crystal & method & remark & result \\
\hline
interface of In$_{0.9375}$Al$_{0.0625}$As$_{0.875}$Sb$_{0.125}$ with GaSb, coherently strained to (001)-oriented GaSb & HSE06 with spin–orbit coupling & - & conduction band offset E$_c$(GaSb) − E$_c$(In$_{0.9375}$Al$_{0.0625}$As$_{0.875}$Sb$_{0.125}$) 0.792 eV; valence band offset E$_v$(In$_{0.9375}$Al$_{0.0625}$As$_{0.875}$Sb$_{0.125}$) − E$_v$(GaSb) -0.452 eV; theoretical band gap E$_g$ of In$_{0.9375}$Al$_{0.0625}$As$_{0.875}$Sb$_{0.125}$ 0.250 eV; theoretical band gap E$_g$ of GaSb 0.589 eV \\
Co$_3$Pt deposited on ZrO$_2$ & r²SCAN & a learned potential made the glass; this method failed a lab check: effective work function on HfO₂ & effective gate work function φ$_m$,eff 4.525 eV \\